Calculated properties

formula  system  functional  remark  result
Ge(100)-(2×1) with 0.5 ML SH and 0.5 ML H, one of each per dimer, every SH on the same side of the dimer row  reaction S-H* + AlMe3 → S-AlMe2* + CH4 (first ligand exchange), 1.28 nm² cell  transition-state theory on r2SCAN+rVV10  this method missed its lab check on barriers  log10 of the rate coefficient in s⁻¹ for crossing the barrier out of the adsorbed state at 300 °C 8.4; log10 of the rate coefficient in s⁻¹ for crossing the barrier out of the adsorbed state at 400 °C 9.1
amorphous Si2N2O with 1.7 NH2, 3.4 OH and 3.4 NH per nm²  reaction NH2* + MeOH → OMe* + NH3 (surface group's replacement), 1.18 nm² cell  transition-state theory on HSE06-D3(BJ)//r2SCAN+rVV10  not checked against measurements; a more strongly bound state lies off this path; its edge-sharing tetrahedra may be unusually reactive; one patch of a glass that a learned potential made; the gas binds more strongly elsewhere, from where a barrier would be higher  common logarithm of the rate coefficient in s⁻¹ for reaction from the adsorbed state at T = 100 °C -2.7; common logarithm of the rate coefficient in s⁻¹ for reaction from the adsorbed state at T = 200 °C 0.5; common logarithm of the rate coefficient in s⁻¹ for reaction from the adsorbed state at T = 300 °C 2.5; common logarithm of the rate coefficient in s⁻¹ for reaction from the adsorbed state at T = 400 °C 4.0
hydroxylated β-Ga2O3(010), with 5.8 terminal OH and 5.8 bridging OH per nm²  reaction O-H* + O-Ga(NMe2)2* → (O)2Ga(NMe2)* + HNMe2 (later ligand exchange; following O-H* + Ga(NMe2)3 → O-Ga(NMe2)2* + HNMe2; the grafted Ga is bonded to one O and one OH of the surface), 1.37 nm² cell  transition-state theory on HSE06-D3(BJ)//r2SCAN+rVV10  r2SCAN+rVV10 missed its lab check on barriers; other bonds change too; the products lie above the transition state  log10 k (s⁻¹) for barrier crossing starting from an intermediate, 100 °C 6.7; log10 k (s⁻¹) for barrier crossing starting from an intermediate, 200 °C 8.0; log10 k (s⁻¹) for barrier crossing starting from an intermediate, 300 °C 8.9; log10 k (s⁻¹) for barrier crossing starting from an intermediate, 400 °C 9.5
InN(101̄0) surface without adsorbates  reaction N2H4(g) → N2H3* + H* (dissociative adsorption; N2H3 goes to the In atom and H to the N atom) at two bonded surface atoms (bare In and bare N), 1.61 nm² cell  transition-state theory on r2SCAN+rVV10  this method missed its lab check on barriers  log10 of the rate coefficient in s⁻¹ for crossing the barrier out of the adsorbed state at 400 °C 9.0; log10 of the rate coefficient in s⁻¹ for crossing the barrier out of the adsorbed state at 550 °C 9.8; log10 of the rate coefficient in s⁻¹ for crossing the barrier out of the adsorbed state at 700 °C 10.4